At the HSE06 level, orthorhombic Au12In3Sb (Fmm2) shows a DOS near E_F (about ±0.4 eV) of 0.246 states/eV per atom. According to LDA, orthorhombic MgCd2Y3Au2Ag (Amm2) has a DOS near E_F (about ±0.4 eV) of 0.700 states/eV per atom. According to rev-vdW-DF2, neutral antisite Ge on the P sublattice (Ge_{P}) in tetragonal AuGeP2 (I-42d) (32-atom host supercell) has a DOS near E_F (about ±0.4 eV) of 0.396 states/eV per atom. According to PBEsol, a N-for-O substitution (N_{O}) (site 1 of 3) in orthorhombic Sr3V2O5H2 (Immm) (dopant: N, 5%) (remark: not the ground state) has a DOS near E_F (about ±0.4 eV) of 0.384 states/eV per atom, a spin polarization near the Fermi level of 39.25 %, a total spin magnetic moment of the cell of 10.57 Bohr magnetons and a largest single-site spin moment (m_max) of 1.228 Bohr magnetons. At the r2SCAN level, a neutral W vacancy (Vac_{W}) (next to 3 Hf, 12 V and 1 W) in trigonal HfV8W3 (P3m1) (36-atom host supercell) shows a DOS near E_F (about ±0.4 eV) of 0.912 states/eV per atom. According to optB86b-vdW, body-centered cubic sodium (remark: doubtful: the k-mesh, or the interpolation on it, may be too coarse) has a DOS near E_F (about ±0.4 eV) of 0.535 states/eV per atom. According to HSE12s, an Ag-for-Pd substitution (Ag_{Pd}) (14-fold site) in tetragonal Sc4IrPd3 (P4/mmm) (substitution level 1/12) has a DOS near E_F (about ±0.4 eV) of 0.496 states/eV per atom. At the r²SCAN-L level, a Re-for-W substitution (Re_{W}) (next to 3 Mo, 4 Ta and 7 W) in rhombohedral Ta2W4Mo (R-3m) (substitution level 1/16) shows a DOS near E_F (about ±0.4 eV) of 0.399 states/eV per atom.